Calculated properties

When a tetragonal MoO₂(001) slab (6.3 Å thick) is calculated with DFT (PBEsol), the mean nearest-neighbour (NN) spacing is 1.864 Å, the film thickness (nucleus to nucleus) is 4.641 Å and the shortest interatomic distance is 1.846 Å.
We ran DFT (PBEsol) on a 4H-Ag(0001) slab (P6₃/mmc) (16.3 Å thick) and found that its mean nearest-neighbour (NN) spacing is 2.860 Å, its film thickness (nucleus to nucleus) is 13.99 Å and its shortest interatomic distance is 2.858 Å.